Simulation summary

Calculations on a pair made of a Sn dopant on a Hf site and a vacant O site in monoclinic HfO2 (P2_1/c, no. 14) (on the O site with 3 Hf neighbours at a mean 2.08 Å, net spin 0 μB at charge 0 and 1 μB at charge -1) with HISS + one-dimensional multiphonon theory with HSE06 coupling (remark: near or past the s-wave limit, so it only shows fast capture; such values missed their lab check badly, and real capture can be far faster) yield a σ_n(T = 300 K) for direct multiphonon capture of an electron at a defect of charge 0 of 4.7e-14 cm².